Within r²SCAN, the 193Ir Mössbauer spectrum of Sr4Fe3IrO12 [P4/m] is found to have an isomer shift against Ir metal (Ir) of 0.77 mm/s.

Ir-193 Moessbauer spectrometry of IrLaSc [Pnma] was studied in r²SCAN, where its isomer shift against Ir metal (Ir) equals 2.42 mm/s.